{"formula": "Ca5MgS6 (calcium magnesium sulfide)", "sg": "C2/m, no. 12", "case": "neutral Li_i, 36-atom cell", "xc": "DFT-r2SCAN", "largest host-atom relaxation distance [angstrom]": 0.327}
{"formula": "ordered ZrPdAgIn0.5Al0.5", "sg": "P-4m2, no. 115", "case": "neutral In_Pd, 32-atom cell", "xc": "DFT-r2SCAN", "largest host-atom relaxation distance [angstrom]": 0.117}
{"formula": "CaB2NbO6", "sg": "R-3, no. 148", "case": "neutral B_i, 40-atom cell", "xc": "DFT-r2SCAN", "largest host-atom relaxation distance [angstrom]": 0.614}
{"formula": "MnAu9Ag2 intermetallic", "sg": "P4/mmm, no. 123", "case": "neutral O_i, 24-atom cell", "xc": "DFT-r2SCAN", "remark": "not the ground state", "largest host-atom relaxation distance [angstrom]": 0.377}
{"formula": "Ta5Mo4Fe intermetallic", "sg": "P4/mmm, no. 123", "case": "neutral V_Mo (14-fold site), 40-atom cell", "xc": "DFT-r2SCAN", "largest host-atom relaxation distance [angstrom]": 0.043}
{"formula": "HfTaFe4 intermetallic", "sg": "P-3m1, no. 164", "case": "neutral V_Fe (site 2 of 3), 36-atom cell", "xc": "DFT-r2SCAN", "largest host-atom relaxation distance [angstrom]": 0.110}
{"formula": "Hf4NO", "sg": "P-1, no. 2", "case": "neutral B_i, 36-atom cell", "xc": "DFT-r2SCAN", "largest host-atom relaxation distance [angstrom]": 0.146}
{"formula": "Hf2NiSi2 (hafnium nickel silicide)", "sg": "C2/m, no. 12", "case": "neutral H_i, 30-atom cell", "xc": "DFT-r2SCAN", "largest host-atom relaxation distance [angstrom]": 0.069}
{"formula": "Sn3Sb4 (tin antimonide)", "sg": "P-43m, no. 215", "case": "neutral Sn_i, 28-atom cell", "xc": "DFT-r2SCAN", "largest host-atom relaxation distance [angstrom]": 0.164}
{"formula": "CuSiF6", "sg": "P-1, no. 2", "case": "neutral F_i, 32-atom cell", "xc": "DFT-r2SCAN", "largest host-atom relaxation distance [angstrom]": 0.881}
{"formula": "Sr3Cu2Sn7 intermetallic", "sg": "P2/m, no. 10", "case": "neutral V_Sn (site 3 of 4), 24-atom cell", "xc": "DFT-r2SCAN", "largest host-atom relaxation distance [angstrom]": 0.561}
{"formula": "ScNb2Rh9", "sg": "P4/mmm", "case": "neutral N interstitial, 48-atom cell", "xc": "DFT-r2SCAN", "largest host-atom relaxation distance [angstrom]": 0.090}